DFT results

We ran HSE on monoclinic Ba4Zn2N2AsP [Pm] and found that its density is 5.274 g/cm³, its mean distance to the nearest neighbour is 2.349 Å, its lattice constant a is 7.135 Å, its lattice constant b is 4.146 Å, its lattice constant c is 9.130 Å and its β of the conventional cell is 108.4 °.